According to r2SCAN, the (021) surface of Mn3B (Cmcm) (ending in Mn over MnB) has a surface formation energy of 2.22 J/m2.
According to r2SCAN, the rhombohedral calcium aluminum germanide Ca10Al6Ge9 (11-20) surface (R-3m, No. 166) (terminated by Ca over Ge) has a surface formation energy of 0.86 J/m2.
According to r2SCAN+rVV10, the (010) facet of orthorhombic SrGa2Se4 (strontium selenogallate) (Cccm, No. 66) (terminated by half a layer of Sr over Se) has a surface formation energy of 0.54 J/m2.
At the r2SCAN level, the (11-20) surface of Ag6PtF12 (R-3) (ending in Ag over F, F, Ag and 2 F) shows a surface formation energy of 0.31 J/m2.
According to r2SCAN+rVV10, the triclinic C28H28Br2Cd2N4O10 (101) surface (P-1, No. 2) (terminated by O over H) has a surface formation energy of 0.16 J/m2.
According to r2SCAN, the Mo6HgS8 Chevrel phase (11-20) surface (terminated by S over MoS) has a surface formation energy of 0.56 J/m2.
At the r2SCAN level, the (10-11) surface of LaY2Cu2Al7 (R-3m) (ending in half a plane of La over Al) shows a surface formation energy of 1.47 J/m2.
According to r2SCAN, the orthorhombic Ti-Ga-Al compound Ti3Ga2Al (110) surface (Cmmm, No. 65) (terminated by half a layer of Al over Ti) has a surface formation energy of 1.93 J/m2.
According to r2SCAN, the cubic GeV4S8 (100) surface (F-43m, No. 216) (terminated by 2 S over 2 S and 2 V) has a surface formation energy of 0.39 J/m2.
According to r2SCAN, the (100) surface of Sc8RhPd2 (C2/m) (ending in Sc over Pd, Sc and Sc) has a surface formation energy of 1.44 J/m2.
According to r2SCAN, the tetragonal Pt-Cu-In compound PtCuIn4 (100) surface (P4/mmm, No. 123) (terminated by half a layer of CuIn2 over PtIn2) has a surface formation energy of 0.95 J/m2.
At the r2SCAN level, the tetragonal calcium copper oxide CaCu2O4 (101) surface (I41/a, No. 88) (terminated by half a layer of Cu over Ca) shows a surface formation energy of 1.57 J/m2.
According to r2SCAN, the (01-12) surface of Hf2ZrN2 (R-3m) (ending in Hf over N) has a surface formation energy of 2.38 J/m2.
At the r2SCAN level, the (10-1) surface of Ca2Nb2O7 (P21) (ending in O over O and Ca) shows a surface formation energy of 1.12 J/m2.
According to r2SCAN+rVV10, the orthorhombic KN3H8 (010) surface (C2221, No. 20) (terminated by 2 H over 2 N) has a surface formation energy of 0.21 J/m2.
According to r2SCAN+rVV10, the (112) facet of tetragonal PbSe2 (lead diselenide) (I4/mcm, No. 140) (terminated by half a layer of Pb2Se2 over Se) has a surface formation energy of 0.47 J/m2.
According to r2SCAN+rVV10, the (011) facet of black phosphorus (P) (terminated by P over P) has a surface formation energy of 0.46 J/m2.
At the r2SCAN level, the (10-11) facet of hexagonal BeO (beryllium oxide) (P63/m, No. 176) (terminated by BeO over BeO and BeO) shows a surface formation energy of 1.26 J/m2.
According to r2SCAN, the tetragonal silicon disulfide (110) surface (terminated by S over Si) has a surface formation energy of 0.67 J/m2.
At the r2SCAN level, the rhombohedral Sc-Ru-Zn compound Sc2RuZn3 (10-11) surface (R-3m, No. 166) (terminated by half a layer of Zn over Sc) shows a surface formation energy of 1.63 J/m2.
At the r2SCAN+rVV10 level, the (0001) surface of RbYbS2 (R-3m) (ending in half a plane of Rb over S) shows a surface formation energy of 0.64 J/m2.
At the r2SCAN level, the AuCd-type PtNb (101) surface (terminated by Nb over Pt) shows a surface formation energy of 2.78 J/m2.
According to r2SCAN+U, the hexagonal perovskite rubidium nickel chloride (10-10) surface (terminated by Rb over Cl) has a surface formation energy of 0.14 J/m2.
At the r2SCAN level, the (10-1) surface of TeOF2 (P21) (ending in F over F, 2 Te and O) shows a surface formation energy of 0.18 J/m2.
According to r2SCAN, the B2 MgLa (110) surface (Pm-3m, No. 221) (terminated by MgLa over MgLa) has a surface formation energy of 0.83 J/m2.
According to r2SCAN, the orthorhombic manganese gallium boride Mn5Ga2B2 (100) surface (Cmce, No. 64) (terminated by Ga over 2 Mn) has a surface formation energy of 1.81 J/m2.
At the r2SCAN level, the (11-21) surface of LaIr3Ge2 (P6/mmm) (ending in half a plane of Ir over LaIr2Ge2) shows a surface formation energy of 1.41 J/m2.
At the r2SCAN level, the cubic Ba-Pt-Ga compound BaPtGa (100) surface (P213, No. 198) (terminated by Pt over BaGa) shows a surface formation energy of 0.79 J/m2.
At the r2SCAN+rVV10 level, the orthorhombic ordered Sn0.2Ge0.8Te (010) surface (Immm, No. 71) (terminated by SnGe4Te5 over SnGe4Te5) shows a surface formation energy of 0.35 J/m2.
According to r2SCAN, the monoclinic Sc-Mn-Ru compound Sc2Mn3Ru (110) surface (C2/m, No. 12) (terminated by half a layer of Mn over Sc) has a surface formation energy of 1.87 J/m2.
At the r2SCAN level, the monoclinic FePSe (010) surface (P21/c, No. 14) (terminated by PSe over Fe) shows a surface formation energy of 1.21 J/m2.
According to r2SCAN, the orthorhombic lithium barium silicide Li2BaSi (011) surface (Pmmn, No. 59) (terminated by LiBa over Si) has a surface formation energy of 0.50 J/m2.